1. Na₈Fe₃S₈ (C2, monoclinic): PBEsol mean atomic volume 20.7 Å3/atom
2. GaCH₃Cl₂ (C2/m, monoclinic): r2SCAN+D4 magnitude of the lattice energy 88.6 kJ mol⁻¹
3. WSeBr₃ (C2/m, monoclinic): HSE06 computed energy gap 1.79 eV
4. Rb2CoCrS4 (C2): r²SCAN computed minimum direct band gap 0.26 eV
5. Zn₂(OH)₄·3H₂O (C2, monoclinic): r²SCAN computed energy gap 3.39 eV
6. Fe2O3·2H2O (C2): r2SCAN+U+rVV10 net spin moment 0.00 Bohr magnetons per atom
7. Be13C5N2 (I-4m2): PBE E_f -0.39 eV per atom
8. BaB4O7 (C2): PBE net spin moment 0.00 Bohr magnetons per atom